r2SCAN meta-GGA gives hexagonal Zr6GeTe2 (space group P-62m) a Bader volume averaged over Zr sites of 18.4 Å3, a Bader volume averaged over Ge sites of 24.2 Å3 and a Bader volume averaged over Te sites of 30.6 Å3.
r²SCAN+rVV10 gives tetragonal CuInCl4 (space group I-4) a Bader volume averaged over Cu sites of 14.6 Å3, a Bader volume averaged over In sites of 17.2 Å3 and a Bader volume averaged over Cl sites of 29.7 Å3.
r2SCAN meta-GGA gives tetragonal Sc2NiIr (space group P4/mmm) a Bader volume averaged over Sc sites of 10.1 Å3, a Bader volume averaged over Ni sites of 19.9 Å3 and a Bader volume averaged over Ir sites of 24.4 Å3.
r2SCAN meta-GGA gives rhombohedral MgRh4Zn2Sn (space group R-3m) a Bader volume averaged over Mg sites of 5.0 Å3, a Bader volume averaged over Rh sites of 18.3 Å3, a Bader volume averaged over Zn sites of 11.5 Å3 and a Bader volume averaged over Sn sites of 14.3 Å3.
r2SCAN meta-GGA gives tetragonal TiVAl2 (space group I4/mmm) a Bader volume averaged over Ti sites of 12.0 Å3, a Bader volume averaged over V sites of 14.8 Å3 and a Bader volume averaged over Al sites of 17.2 Å3.
r²SCAN+rVV10 predicts that monoclinic C13H18N2O (space group P21) has a Bader volume averaged over C sites of 9.1 Å3, a Bader volume averaged over H sites of 6.2 Å3, a Bader volume averaged over O sites of 19.0 Å3 and a Bader volume averaged over N sites of 12.1 Å3.
r2SCAN meta-GGA gives tetragonal Li3AuGa2 (space group I41/amd) a Bader volume averaged over Li sites of 3.5 Å3, a Bader volume averaged over Au sites of 31.7 Å3 and a Bader volume averaged over Ga sites of 22.9 Å3.
r2SCAN meta-GGA gives tetragonal La2MgIr3As4 (space group P-4m2) a Bader volume averaged over La sites of 21.2 Å3, a Bader volume averaged over Mg sites of 5.8 Å3, a Bader volume averaged over Ir sites of 22.4 Å3 and a Bader volume averaged over As sites of 19.8 Å3.